First-principles data

We ran binary-encounter-Bethe (BEB) theory on Hartree-Fock orbitals with an ωB97M-V threshold on gaseous FeH2 (name: iron dihydride) (remark: not checked against measurements; Hartree-Fock's electronic state may differ from DFT's) and found that its Maxwellian EII rate coefficient at kT_e = 2 eV is 1.7e-16 m³/s, its Maxwellian EII rate coefficient at kT_e = 3 eV is 1.4e-15 m³/s, its Maxwellian EII rate coefficient at kT_e = 5 eV is 8.1e-15 m³/s and its Maxwellian EII rate coefficient at kT_e = 10 eV is 3.7e-14 m³/s.
We ran hybrid DFT (HSE06) on an O vacancy near the interface of HfO2/SiO2 on Si(001) (0.9 Å into the amorphous SiO2 from interface 4, the lower (001) face of Si against SiO2, at a site bonded to 2 Si) (remark: one site in one model) and found that its total spin magnetisation in charge state 0 is 0.00 μB and its shortest Si-Si distance across the vacancy in charge state 0 is 2.47 Å.
When an O atom (bonded to 1 In, 2 Ga and 1 Zn; 2.63 Å from the defect) at interstitial H (charge -1; as H on metal; nearest metals Zn at 1.7 Å, Ga at 1.8 Å, In at 2.6 Å, Ga at 3.2 Å and Zn at 3.2 Å) in amorphous 3:1:2 indium-gallium-zinc oxide is calculated with LAK on r2SCAN geometries (remark: such values missed their lab check; a learned potential made the glass; usually not the lowest form at this charge; the sign means little, as η is near 1), the ¹⁷O quadrupole coupling C_Q (eQV_zz/h) is 3.04 MHz.
We ran RPBE on rescaled rev-vdW-DF2 geometries on Ge in place of one Ru atom in the top plane of the stepped Ru(10-15) surface (remark: the same calculation in rev-vdW-DF2 missed its lab check on pure metals) and found that its ΔE_sub (Ge from Ge(s), Ru to Ru(s)) is -1.96 eV and its segregation energy ΔE_seg referenced to a like site 3.9 Å beneath the surface (negative values favour this site) is -2.17 eV.
We ran DFT (r2SCAN) on the defect pair of manganese and off-center fluorine, each replacing one aluminum atom, in aluminum (Al) [Fm-3m, cubic] (separated by 4.40 Å, their lattice sites by 4.88 Å, 1 host atom adjacent to both, 3 Al around F, 108-site supercell) (remark: this method missed its lab check on indium's pairs in Cu and Ag; may include binding to the vacancy beside F; may not be converged with the k-mesh) and found that its E_bind (> 0 attractive, < 0 repulsive) is 0.019 eV.
We ran HSE06 on r2SCAN geometries on an O atom (bonded to 2 In and 2 Zn; 3.34 Å from the defect) at an O vacancy (charge 0; the missing O was bonded to 3 In and 1 Zn; nearest metals In at 2.0 Å, In at 2.0 Å, In at 2.7 Å, Zn at 2.7 Å and Zn at 2.9 Å) in amorphous oxide of In and Zn in the atomic ratio 1:3 (remark: such values missed their lab check; a learned potential made the glass; it may ionize in a larger cell) and found that its ¹⁷O quadrupole coupling C_Q (eQV_zz/h) is 3.38 MHz.
When a Zn atom (bonded to 4 O; to 3 O without the defect; 3.30 Å from the defect) at an O vacancy (charge +2; the missing O was bonded to 2 Ga and 1 Zn; nearest metals Ga at 1.7 Å, Zn at 1.9 Å, Ga at 1.9 Å, Zn at 3.3 Å and In at 3.3 Å) in amorphous In-Ga-Zn oxide (In:Ga:Zn = 1:1:2) is calculated with LAK on r2SCAN geometries (remark: such values missed their lab check; a learned potential made the glass; the structure isn't a minimum in HSE06; includes a lasting rearrangement of the glass), the zinc-67 quadrupolar coupling C_Q is 11.4 MHz.
We ran ωB97X-D3(BJ) on gaseous Ga(allyl)Me2⁻ (doublet, anion of: (allyl)dimethylgallium) and found that its Hirshfeld charge of the gallium atom is 0.07 e, its Hirshfeld fragment charge q(allyl) is -0.42 e, its Hirshfeld partial charge on each Me ligand is -0.33 e, its unpaired spin population on gallium from Hirshfeld analysis is 0.71, its Hirshfeld spin population on the allyl ligand is 0.11 and its Hirshfeld spin on each CH₃ ligand is 0.09.
When strontium titanate (SrTiO₃) [Pm-3m, cubic] (cubic perovskite, (110)[001] shear, remaining stress components relaxed) is calculated with RPBE (remark: the same calculation in r2SCAN missed its lab check; in r2SCAN the structure is unstable, or nearly so, even before it's strained; another distortion may set in much earlier; earlier instabilities weren't tested), the theoretical strength in shear τth (first local maximum of the Cauchy stress) is 33.3 GPa.
When an O atom (bonded to 1 In, 1 Ga and 2 Zn; 2.64 Å from the defect) at an O vacancy holding two H (charge +2; as one H on metal and a hydroxyl; the missing O was bonded to 1 In and 3 Zn; nearest metals Zn at 1.7 Å, Zn at 2.2 Å, Zn at 2.2 Å, In at 2.5 Å and Zn at 3.0 Å) in amorphous In-Ga-Zn oxide (In:Ga:Zn = 2:1:3) is calculated with DFT (r2SCAN) (remark: such values missed their lab check; a learned potential made the glass), the ¹⁷O quadrupole coupling C_Q (eQV_zz/h) is 3.29 MHz and the EFG tensor asymmetry is 0.62.
We ran B2GP-PLYP-D3(BJ)//ωB97X-D3(BJ) on Cl atom elimination from TaOCl₃ upon gas-phase electron capture to leave the TaOCl₂⁻ anion (remark: not checked against measurements) and found that its thermochemical threshold at 0 K is 3.03 eV.
When an O vacancy holding one H in amorphous In-Ga oxide (In:Ga = 2:1) is calculated with DD-PBE0 (remark: a learned potential made the glass; not checked against measurements; in r2SCAN it would probably ionise first at some sites), the standard deviation among sites of the lowest barrier to a single H jump between cations, q = +1 is 0.66 eV and the std. dev. over sites of the lowest single-hop barrier, H from metal to hydroxyl, charge +1 is 0.35 eV.
When an Al atom (bonded to 6 O at 1.88 to 2.02 Å; 3.0 Å into the amorphous Al2O3 from the electrode's outer plane) in a stack of Mo(110)/a-Al₂O₃/Mo(110) MIM structure with 6.2 added oxygen atoms per nm² is calculated with DFT (r2SCAN) (remark: one small model of the interface; the stack has a lower, rebuilt form), the ground-state Bader charge of Al is 2.60 e and the electron accumulation on the atom upon its core ionization, counted over bands within approx. 1 eV of the Fermi level is 0.01.
When aqueous Si–Si bond cleavage in Si(SiH₃)F₂-SiH₃ (a cluster model of silicon) by H2O with the assistance of NH₃ (1 M etchant, 3 more waters treated explicitly, associative channel) is calculated with ωB97M-V/SMD//B3LYP-D4 (remark: this method missed its lab check; the change with temperature is unreliable), the Gibbs free energy barrier at 80 °C (largest rise from the reactants or any preceding minimum) is 45.1 kJ mol⁻¹ and the per-bond log10 TST rate (rate in s⁻¹) for 1 M etchant at T = 80 °C is 6.2.
We ran rev-vdW-DF2 on BMe3 adsorbed on bare Rh(111) (non-dissociative adsorption, θ = 1.01 nm⁻²) and found that its shortest H_ads–Rh_surf bond distance is 1.85 Å.
We ran ωB97M-V//ωB97X-D3(BJ) on gaseous SeBr(NH2) (name: amidobromoselenium) and found that its Se 4p contribution to the hole orbital after ionisation without geometry relaxation is 71 %, its Br 4p contribution to the hole orbital after ionisation without geometry relaxation is 26 % and its RMS radius of the vertically ionized orbital is 1.7 Å.
We ran DFT (r2SCAN) on interstitial H atom in the vicinity of the a-Al₂O₃/a-InGaZnO₄ interface (on the a-InGaZnO₄ side, 0.5 Å from interface 1, bonds: 1 O at charge +1, 1 Ga and 1 Zn at charge -1) (remark: one site in one model; a metastable level in HSE06; the same calculation in HSE06 missed its lab check) and found that its thermodynamic transition level ε(0/-1) relative to the valence band maximum of amorphous InGaZnO₄ is 0.93 eV.
When hexagonal RuHfP (at the r2SCAN equilibrium geometry) is calculated with r2SCAN with spin–orbit coupling, the G/A (ballistic) across (0001) is 0.696 ×10¹⁵ S/m², the G/A (ballistic) across (10-10) is 0.265 ×10¹⁵ S/m², the G/A (ballistic) across (11-20) is 0.265 ×10¹⁵ S/m² and the G/A (ballistic) across (10-11) is 0.610 ×10¹⁵ S/m².
We ran DD-PBE0 on HSE06 geometries on a vacancy of Ga in wurtzite GaN [P63mc] (charge -1, spin 1, about Cs symmetry, nucleus: Ga with 4 N at 1.92 to 1.95 Å, 1.92 Å from the atom with the most spin, mean of 4 alike) and found that its ⁶⁹Ga quadrupole coupling constant is 12.1 MHz and its N↑ − N↓ in the atom's Voronoi cell is -0.004 electrons.
When the formation of gas-phase WOCl₄ from crystalline WOCl₄ (chain structure, space group I4, 1 formula unit per primitive cell) is calculated with rev-vdW-DF2 (remark: this method missed its lab check on differences between like compounds; this functional's sublimation energies depend on the pseudopotentials), the static-lattice sublimation energy is 107.7 kJ mol⁻¹ and the heat of sublimation at 298 K is 103.0 kJ mol⁻¹.
We ran scalar-relativistic LDA on an isolated pair of neutral K and Au atoms (lowest electronic state found, head-on collision, by centre-of-mass energy) (remark: not checked against measurements) and found that its closest-approach distance at 1 eV is 1.885 Å, its closest-approach distance at 3 eV is 1.786 Å, its closest-approach distance at 10 eV is 1.593 Å, its closest-approach distance at 30 eV is 1.364 Å, its closest-approach distance at 100 eV is 1.093 Å and its closest-approach distance at 300 eV is 0.856 Å.
We ran r2SCAN+rVV10 on the reaction HfCp(NMe2)3 → C11H22HfN3* + H* (by C-H scission; HfCp(NMe2)3 = (cyclopentadienyl)tris(dimethylamido)hafnium) at a full inhibitor layer of pivalic acid (bound by tBuCOOH → C5H9O2* + ½ H2; 3.4 per nm²), less one molecule per cell, on bare Cu(111) (1.48 nm² cell) (remark: not checked against measurements; the inhibitors move aside, over an unknown barrier) and found that its energy of the adsorbed products relative to the separated reactants is -0.85 eV.
When the first intermediate in the aqueous cleavage of the Sn-O bond of Sn(OH)3-OSn(OH)3 (a cluster model of SnO2) by two HF (3 further explicit waters, etchant at 1 mol/L, its parts already together, a path on which the metal first binds the new group; at this point: with the bond whole and a new group other than water on the metal) is calculated with B3LYP-D4/C-PCM, the Sn(central)–O(leaving) bond length is 2.102 Å, the new Sn–F bond length is 2.005 Å and the entering group–reaction centre–leaving group bond angle is 86 degrees.
When the gas-phase ion-pair formation e⁻ + B(iPr)Cl2 → B(iPr)Cl⁺ + Cl⁻ + e⁻ is calculated with B2GP-PLYP-D3(BJ)//ωB97X-D3(BJ) (remark: not checked against measurements), the thermochemical threshold at 0 K is 8.06 eV.
When NH₃ on clean Pd(111) (non-dissociative adsorption, θ = 0.95 nm⁻²) is calculated with r2SCAN+rVV10, the adsorbate charge state from Bader charge analysis (net charge, electron gain negative) is 0.19 e and the ΔΦ_ads is -0.94 eV.
When face-centred cubic aluminum (111) surface beneath a thin melt-quenched ruthenium layer (surface cell of 111 Å², layer of 29 atoms/nm², ensemble average over 2 samples) is calculated with DFT (r2SCAN) (remark: a learned potential made the layer), the average Al–Ru bond length between deposited atoms and the substrate is 2.63 Å.
We ran ωB97X-D3(BJ) on the product complex (PC) for the silylation WOF₄(g) + SiH₄(g) → WO(SiH₃)F₃(g) + HF(g) (calculated as a singlet) and found that its hydrogen–fluorine distance for the bond that the reaction forms is 0.94 Å and its Mayer bond order of the H–F bond formed in the reaction is 0.91.
We ran harmonic transition-state theory on RPBE//rev-vdW-DF2 on the reaction NbCp(CO)* → Nb(CO)* + (Cp)* on Si-terminated NbSi2(10-12) (remark: the surface itself rearranges; the barrier may be too low, as DFT didn't follow the whole path) and found that its log10(kf/s⁻¹) at 200 °C is -15.3, its log10(kf/s⁻¹) at 300 °C is -10.3, its log10(kf/s⁻¹) at 400 °C is -6.7 and its lg(k_rev/s⁻¹) at 300 °C, site-normalised, unit coverages is 0.2.
When AlH₂(CH₃) on Al-terminated Al₃Ta(110) is calculated with detailed balance with unit sticking on r2SCAN+rVV10//rev-vdW-DF2 (remark: the same calculation in rev-vdW-DF2 missed its lab check on binding energies), the lg(k_des/s⁻¹) at T = 200 °C is -7.6, the lg(k_des/s⁻¹) at T = 300 °C is -3.2 and the lg(k_des/s⁻¹) at T = 400 °C is -0.2.
When the gas-phase dissociative electron attachment e⁻ + GeMe2Cl2 → GeMeCl2⁻ + CH3 is calculated with B2GP-PLYP-D3(BJ)//ωB97X-D3(BJ) (remark: not checked against measurements), the thermochemical threshold at 0 K is 0.51 eV.
We ran r2SCAN+rVV10 on polar orthorhombic ZrO₂ (S.G. 29, Pca21), 1.56% O site vacancies, uncompensated (0% biaxially strained single-domain (001) film, Zr₃₂O₆₃ cell, axes 1 and 3 along the long axis and the fluorite-referenced polarization, respectively) (remark: not checked against measurements) and found that its piezoelectric charge constant d33,f of a clamped film, perpendicular to the film plane is -5.21 pm/V.
We ran r2SCAN on r2SCAN+rVV10 geometries on one NO molecule in hydrogen-containing amorphous carbon (36 at.% H, cell formula C₉₆H₅₄) (lowest-energy site in one cell, centered 2.84 Å from the nearest atom of the pristine glass, shortest contact N–H 2.58 Å) (remark: not checked against measurements; the glass is a bond-switching model; the search can miss sites where the gas takes an electron or reacts) and found that its insertion energy (from the gas phase, negative when bound) is -0.16 eV.